First-principles data

| Compound | Space group | Case | Functional | Volume per atom [Å³/atom] |
|---|---|---|---|---|
| Mg₂Al₂PbC₂ | P3̄m1, No. 164 | NSP calculation | r²SCAN+rVV10 | 15 |
| Cs₃LiGa₈ | I4̄m2, No. 119 | - | r²SCAN | 27 |